[PBEsol] pyrite-type PdN2, neutral nitrogen interstitial (N_i), 48-atom cell, Pd-rich: formation energy E_f = 4.0 eV
[PET-MAD-S 1.6 (machine-learned potential)] Al11 Ca1 Rh1 in P-1, neutral vacant aluminum site (Va_Al) (next to 9 Al, 2 Ca and 1 Rh), 26-atom cell, from the pure elements: formation energy E_f = 0.6 eV
[r2SCAN+rVV10] As2 Cu3 K2 Rb1 in R-3m, neutral vacant potassium site (Va_K), 32-atom cell, from the pure elements: formation energy E_f = 2.0 eV
[PBEsol] At1 Fr1 Mn1 O6 in P312, neutral manganese interstitial (Mn_i), 27-atom cell, from the pure elements (remark: not the ground state): formation energy E_f = 1.5 eV
[WC] Ge1 Ta1 V1 in P4/nmm, neutral germanium on the vanadium site (Ge_V), 24-atom cell, from the pure elements (remark: doubtful: it includes the strain energy of another functional's geometry): formation energy E_f = 1.4 eV
[PBEsol] Ga4 La3 Y1 in P4/mmm, neutral lanthanum on the yttrium site (La_Y), 32-atom cell, from the pure elements: formation energy E_f = 0.2 eV
[r²SCAN] Ga2 Hg1 Se2 Te2 in C2, neutral vacant selenium site (Va_Se), 35-atom cell, from the pure elements: formation energy E_f = 2.3 eV
[LAK] Ge2 Si1 in C2221, neutral germanium interstitial (Ge_i), 24-atom cell, Ge-rich (remark: doubtful: it includes the strain energy of another functional's geometry): formation energy E_f = 3.5 eV
[r2SCAN-L] C7 Si5 in Pmm2, neutral vacant silicon site (Va_Si) (site 2 of 5), 48-atom cell, Si-rich (remark: doubtful: it includes the strain energy of another functional's geometry): formation energy E_f = -1.2 eV
[PBEsol] Sb6 Y5 Zr1 in C2/m, neutral zirconium on the yttrium site (Zr_Y) (site 2 of 3), 36-atom cell, from the pure elements: formation energy E_f = 1.3 eV
[PBEsol] Au10 Ca1 Pd2 in P-1, neutral palladium interstitial (Pd_i), 26-atom cell, from the pure elements: formation energy E_f = 0.9 eV
[rVV10] Hf2Zr2TiSe10 in P3m1, neutral Zr-on-Hf antisite (site 1 of 2), 45-atom cell, from the pure elements: formation energy E_f = -0.1 eV
[r2SCAN+SOC] Ba3 O7 Sc2 in I4/mmm, neutral vacant barium site (Va_Ba) (9-fold site), 60-atom cell, from the pure elements (remark: doubtful: a missing or small moment may come from starting with too little spin, or none): formation energy E_f = 9.5 eV
[PET-MAD-S 1.6 (machine-learned potential)] H4 La2 Po1 in R-3m, neutral copper at an interstitial site (Cu_i), 49-atom cell, from the pure elements: formation energy E_f = 1.0 eV
[r²SCAN] Ge2 Ni3 Si2 Zr1 in Pm, neutral silicon on the germanium site (Si_Ge) (6-fold site), 32-atom cell, from the pure elements: formation energy E_f = -0.7 eV
[SevenNet-l3i5 (machine-learned potential)] Cu2 In2 Ni1 Rh1 Zr2 in P-4m2, neutral vacant rhodium site (Va_Rh), 32-atom cell, from the pure elements: formation energy E_f = 1.6 eV